{"formula": "t-Hf0.5Zr0.5O2 (101) slab in vacuum (P42/nmc, 6 cation layers)", "case": "indexed on a 3.6 × 3.6 × 5.2 Å cell, Hf and Zr in alternate planes, with 2 H2O taken up on each face, doped with 1 Si for Hf per 45 Å² cell, dopants in the middle layers", "xc": "r2SCAN+rVV10", "remark": "not checked against measurements; sensitive to the arrangement of H; the k-mesh can miss a band edge", "ionization energy of the face with the higher pre-doping vacuum level [eV]": 6.87, "surface ionization energy, face with the lower undoped-film vacuum level [eV]": 6.65, "EA of the face with the higher vacuum level before doping [eV]": 2.51, "E_A at the face with the lower vacuum level prior to doping [eV]": 2.29, "theoretical VBM–CBM gap (counting any surface states) [eV]": 4.36}
{"formula": "freestanding (111)-oriented ZrO2 thin film 6 cation layers thick, cut from the ferroelectric orthorhombic Pca2_1 phase", "case": "polarization along the c axis, 1×2 cell, 2 added OH⁻ ions on the positive face and 2 added H⁺ ions on the negative face, 1 Si_Zr in the 92 Å² cell, dopants in the middle layers", "xc": "one-shot HSE06 on r2SCAN+rVV10 orbitals and geometries", "remark": "not checked against measurements; sensitive to the arrangement of H; the k-mesh can miss a band edge", "ionisation energy of the positively polarised face [eV]": 6.92, "ionization potential (IP) of the negative polar face [eV]": 7.06, "electron affinity E_vac − E_C on the side with positive bound polarization charge [eV]": 1.61, "electron affinity χ of the negatively poled surface [eV]": 1.75, "theoretical VBM–CBM gap (counting any surface states) [eV]": 5.31}